Simulation summary

With LC-ωPBE-D3(BJ)/SMD//B3LYP-D4, we obtain for the cleavage by HF in water of the Si-O bond linking Si(CH$_{2}$Cl)(CH$_{3}$)$_{2}$ and OSiH$_{3}$ in a cluster model of a silylated oxide or low-k film (3 further explicit waters, etchant at 1 mol/L, associative path) (remark: this method missed its lab check) a Gibbs free energy barrier at 25 °C (largest rise from the reactants or any preceding minimum) of 104.6 kJ mol⁻¹ and a log₁₀(k$_{TST}$/s⁻¹) per bond (25 °C, [etchant] = 1 M) of -5.5. With RPBE + harmonic transition-state theory, we obtain for interstitial S diffusion in cobalt metal (No. 194) (ferromagnetic, in the fastest direction, within the (001) plane, under 1 bar each of H2S and H2, as if the solution stayed dilute and no compound formed) (remark: not checked against measurements) a log₁₀ of the permeability Φ (atoms m⁻¹ s⁻¹) at 100 °C of -23.5, a log₁₀ of the permeability Φ (atoms m⁻¹ s⁻¹) at 400 °C of -3.9 and a log₁₀ of the permeability Φ (atoms m⁻¹ s⁻¹) at 800 °C of 5.4. With DFT (r2SCAN), we obtain for W substituting for Cu at the (211) twin boundary in θ-CuAl2 (1.36 solute atoms per nm²) (remark: may include another fault beside the boundary) a nearest-neighbour W–Cu spacing (minimum) of 2.50 Å, a nearest-neighbour W–Al spacing (minimum) of 2.53 Å and an extra boundary-normal displacement of the grains compared with the clean boundary (positive = expansion) of 0.04 Å. Calculations on the reaction CH3CH(CH3)OH* → CH3C(CH3)OH* + H* on Ru(0001) precovered with 1.9 (Cp) per nm² (1.59 nm² cell) with r²SCAN+rVV10//rev-vdW-DF2 (remark: the same calculation in rev-vdW-DF2 missed its lab check on clean surfaces' barriers; any barrier to entering the layer is left out) yield an energy of the activated complex relative to the reactant in the gas phase of 0.09 eV. With DFT (r2SCAN), we obtain for an As vacancy near the interface of Al2O3 on As-terminated GaAs(001) (6.5 Å into the GaAs from interface 1, the upper As-terminated (001) face of GaAs against Al2O3, at a site bonded to 4 Ga) (remark: one site in one model; shallow levels aren't counted; the defect moves or rebonds away from this site) an energetically favoured charge state with E$_{F}$ at the top of the GaAs valence band of 1 e and a thermodynamically stable charge state at E$_{F}$ = E$_{CBM}$ in GaAs of -3 e. Calculations on the C54-TiSi$_{2}$(111) surface step SiH$_{3}$CH$_{3}$(a) → SiH$_{2}$CH$_{3}$(a) + H(a) (Si-terminated, 3.7 N(CH$_{3}$)$_{2}$/nm² preadsorbed) (1.36 nm² cell) with r²SCAN+rVV10//rev-vdW-DF2 (remark: the same calculation in rev-vdW-DF2 missed its lab check on clean surfaces' barriers; the barrier may be too high, as the path starts above the reactants' lowest state; the layer rearranges into a higher form than its reference, and a lower one may exist; it binds differently on the clean surface; the clean surface's value is doubtful) yield a ΔE$_{TS}$ relative to the clean surface (gas-phase reference for both) of 0.89 eV. With ωB97M-V/C-PCM//B3LYP-D4 with no outer waters and a literature proton hydration energy, we obtain for the aqueous half-reaction [Ru(NH3)4(H2O)2]⁴⁺ + e⁻ ⇌ [Ru(NH3)4(H2O)2]³⁺ (remark: the same calculation in ωB97M-V/SMD missed its lab check) an E° vs SHE of 3.45 V. With DD-PBE0 on HSE06 geometries, we obtain for Se on a lattice site in carbon (No. 227) (charge +1, spin 1/2, about Cs symmetry, nucleus: C with 4 C at 1.54 to 1.57 Å, 2.93 Å from the atom with the most spin) an isotropic ¹³C hyperfine coupling constant of 35.8 MHz, a dipolar part of the ¹³C hyperfine interaction, (A∥ − A$_{iso}$)/2 of 0.97 MHz and a spin density integrated over the atom's Voronoi cell of 0.012 electrons.